Computed values

compound & symmetry & functional & calculated electronic band gap [eV] \\
\hline
Ti7C4O4 & P-3m1 & r2SCAN+rVV10 & 0.00 \\
SnRh & Pnma & DFT-r2SCAN & 0.00 \\
Nb$_{3}$Ba$_{4}$KS$_{12}$ & P1 & r2SCAN+rVV10 & 2.73 \\
Hf$_{2}$ScCsO$_{6}$ & Imm2 & DFT-HSE06 & 6.23 \\